Calculated properties

We ran r2SCAN+SOC on electron carriers in Ti₂SrBa₂O₇ (I4/mmm, #139) and found that its Seebeck coefficient (1e+18 cm⁻³ doping, 900 K) is -650 μV K⁻¹, its Seebeck coefficient (1e+19 cm⁻³ doping, 900 K) is -452 μV K⁻¹, its Seebeck coefficient (1e+20 cm⁻³ doping, 900 K) is -256 μV K⁻¹ and its Seebeck coefficient (1e+21 cm⁻³ doping, 900 K) is -82 μV K⁻¹.
When electron carriers in PtNa₂H₄ (I4/mmm, #139) is calculated with HSE06+SOC, the Seebeck coefficient (1e+18 cm⁻³ doping, 900 K) is -559 μV K⁻¹, the Seebeck coefficient (1e+19 cm⁻³ doping, 900 K) is -362 μV K⁻¹ and the Seebeck coefficient (1e+20 cm⁻³ doping, 900 K) is -176 μV K⁻¹.
When electron carriers in PtCs₂F₆ (P-3m1, #164) is calculated with r2SCAN+SOC (remark: The electrons are so heavy that they may hop rather than move in bands, which the calculation assumes), the Seebeck coefficient (1e+18 cm⁻³ doping, 900 K) is -833 μV K⁻¹, the Seebeck coefficient (1e+19 cm⁻³ doping, 900 K) is -634 μV K⁻¹, the Seebeck coefficient (1e+20 cm⁻³ doping, 900 K) is -436 μV K⁻¹ and the Seebeck coefficient (1e+21 cm⁻³ doping, 900 K) is -235 μV K⁻¹.
We ran HSE06+SOC on holes in Ag2In2SiS6 (Cc) and found that its Seebeck coefficient (1e+18 cm⁻³ doping, 900 K) is 743 μV K⁻¹, its Seebeck coefficient (1e+19 cm⁻³ doping, 900 K) is 545 μV K⁻¹, its Seebeck coefficient (1e+20 cm⁻³ doping, 900 K) is 350 μV K⁻¹ and its Seebeck coefficient (1e+21 cm⁻³ doping, 900 K) is 172 μV K⁻¹.
We ran HSE06+SOC on electron carriers in MoBaO₄ (P2₁/m, #11) (remark: The electrons are so heavy that they may hop rather than move in bands, which the calculation assumes) and found that its Seebeck coefficient (1e+18 cm⁻³ doping, 900 K) is -878 μV K⁻¹, its Seebeck coefficient (1e+19 cm⁻³ doping, 900 K) is -679 μV K⁻¹, its Seebeck coefficient (1e+20 cm⁻³ doping, 900 K) is -481 μV K⁻¹ and its Seebeck coefficient (1e+21 cm⁻³ doping, 900 K) is -282 μV K⁻¹.
When electron carriers in trechmannite (AgAsS₂) is calculated with HSE06+SOC, the Seebeck coefficient (1e+18 cm⁻³ doping, 900 K) is -722 μV K⁻¹, the Seebeck coefficient (1e+19 cm⁻³ doping, 900 K) is -523 μV K⁻¹, the Seebeck coefficient (1e+20 cm⁻³ doping, 900 K) is -324 μV K⁻¹ and the Seebeck coefficient (1e+21 cm⁻³ doping, 900 K) is -112 μV K⁻¹.
We ran r2SCAN+SOC on free holes in Rb₂PtC₄N₄ (Imma, #74) and found that its Seebeck coefficient (1e+18 cm⁻³ doping, 900 K) is 701 μV K⁻¹, its Seebeck coefficient (1e+19 cm⁻³ doping, 900 K) is 502 μV K⁻¹, its Seebeck coefficient (1e+20 cm⁻³ doping, 900 K) is 302 μV K⁻¹ and its Seebeck coefficient (1e+21 cm⁻³ doping, 900 K) is 88 μV K⁻¹.
When electrons in NdNbO4 (C2/c) is calculated with r2SCAN+SOC, the Seebeck coefficient (1e+18 cm⁻³ doping, 900 K) is -787 μV K⁻¹, the Seebeck coefficient (1e+19 cm⁻³ doping, 900 K) is -589 μV K⁻¹, the Seebeck coefficient (1e+20 cm⁻³ doping, 900 K) is -391 μV K⁻¹ and the Seebeck coefficient (1e+21 cm⁻³ doping, 900 K) is -200 μV K⁻¹.
We ran r2SCAN+SOC on electron carriers in Bi₃O₂S₃ (I4/mmm, #139) (remark: The undoped crystal's own electrons and holes change the coefficient by 10 μV/K or more up to 10¹⁹ per cm³ at 300 K, up to 10¹⁹ at 600 K and up to 10²⁰ at 900 K, and the second set's often at heavier doping and lower temperature too. Those values hang on the gap, and on giving electrons and holes the same relaxation time. r2SCAN usually makes a gap too narrow. HSE06 gives these bands a gap of 0.36 eV) and found that its Seebeck coefficient (1e+18 cm⁻³ doping, 900 K) is -81 μV K⁻¹, its Seebeck coefficient (1e+19 cm⁻³ doping, 900 K) is -85 μV K⁻¹ and its Seebeck coefficient (1e+20 cm⁻³ doping, 900 K) is -105 μV K⁻¹.
When electron carriers in V₂SrO₆ (P-31m, #162) is calculated with HSE06+SOC, the Seebeck coefficient (1e+18 cm⁻³ doping, 900 K) is -793 μV K⁻¹, the Seebeck coefficient (1e+19 cm⁻³ doping, 900 K) is -595 μV K⁻¹, the Seebeck coefficient (1e+20 cm⁻³ doping, 900 K) is -396 μV K⁻¹ and the Seebeck coefficient (1e+21 cm⁻³ doping, 900 K) is -198 μV K⁻¹.
When holes in KAg2SbS4 (I-42m) is calculated with r2SCAN+SOC (remark: The undoped crystal's own electrons and holes change the coefficient by 10 μV/K or more up to 10¹⁹ per cm³ at 900 K, and the second set's often at heavier doping and lower temperature too. Those values hang on the gap, and on giving electrons and holes the same relaxation time. r2SCAN usually makes a gap too narrow. HSE06 gives these bands a gap of 1.28 eV), the Seebeck coefficient (1e+18 cm⁻³ doping, 900 K) is 129 μV K⁻¹, the Seebeck coefficient (1e+19 cm⁻³ doping, 900 K) is 389 μV K⁻¹, the Seebeck coefficient (1e+20 cm⁻³ doping, 900 K) is 223 μV K⁻¹ and the Seebeck coefficient (1e+21 cm⁻³ doping, 900 K) is 113 μV K⁻¹.
We ran HSE06+SOC on free holes in defect chalcopyrite Ga₂CdS₄ (I-4, #82) and found that its Seebeck coefficient (1e+18 cm⁻³ doping, 900 K) is 801 μV K⁻¹, its Seebeck coefficient (1e+19 cm⁻³ doping, 900 K) is 602 μV K⁻¹, its Seebeck coefficient (1e+20 cm⁻³ doping, 900 K) is 404 μV K⁻¹ and its Seebeck coefficient (1e+21 cm⁻³ doping, 900 K) is 212 μV K⁻¹.
We ran r2SCAN+SOC on holes in CuScZrSe4 (Imma) (remark: The undoped crystal's own electrons and holes change the coefficient by 10 μV/K or more up to 10¹⁹ per cm³ at 300 K, up to 10²⁰ at 600 K and up to 10²⁰ at 900 K, and the second set's often at heavier doping and lower temperature too. Those values, of which some even have their sign reversed, hang on the overlap, and on giving electrons and holes the same relaxation time. r2SCAN can close a real gap. HSE06 gives these bands a gap of 0.31 eV) and found that its Seebeck coefficient (1e+18 cm⁻³ doping, 900 K) is 3 μV K⁻¹, its Seebeck coefficient (1e+19 cm⁻³ doping, 900 K) is 15 μV K⁻¹, its Seebeck coefficient (1e+20 cm⁻³ doping, 900 K) is 107 μV K⁻¹ and its Seebeck coefficient (1e+21 cm⁻³ doping, 900 K) is 107 μV K⁻¹.
When electron carriers in CdAg₂GeTe₃Se (Cm, #8) is calculated with HSE06+SOC, the Seebeck coefficient (1e+18 cm⁻³ doping, 900 K) is -286 μV K⁻¹, the Seebeck coefficient (1e+19 cm⁻³ doping, 900 K) is -249 μV K⁻¹ and the Seebeck coefficient (1e+20 cm⁻³ doping, 900 K) is -142 μV K⁻¹.
We ran r2SCAN+SOC on electron carriers in CaSrSb (I4/mmm, #139) (remark: The undoped crystal's own electrons and holes change the coefficient by 10 μV/K or more up to 10¹⁸ per cm³ at 300 K, up to 10¹⁹ at 600 K and up to 10²⁰ at 900 K, and the second set's often at heavier doping and lower temperature too. Those values hang on the gap, and on giving electrons and holes the same relaxation time. r2SCAN usually makes a gap too narrow. HSE06 gives these bands a gap of 0.59 eV) and found that its Seebeck coefficient (1e+18 cm⁻³ doping, 900 K) is -200 μV K⁻¹, its Seebeck coefficient (1e+19 cm⁻³ doping, 900 K) is -208 μV K⁻¹, its Seebeck coefficient (1e+20 cm⁻³ doping, 900 K) is -242 μV K⁻¹ and its Seebeck coefficient (1e+21 cm⁻³ doping, 900 K) is -125 μV K⁻¹.
When free holes in SrB₂F₈ (P-3m1, #164) is calculated with HSE06+SOC (remark: The holes are so heavy that they may hop rather than move in bands, which the calculation assumes), the Seebeck coefficient (1e+18 cm⁻³ doping, 900 K) is 912 μV K⁻¹, the Seebeck coefficient (1e+19 cm⁻³ doping, 900 K) is 714 μV K⁻¹, the Seebeck coefficient (1e+20 cm⁻³ doping, 900 K) is 516 μV K⁻¹ and the Seebeck coefficient (1e+21 cm⁻³ doping, 900 K) is 317 μV K⁻¹.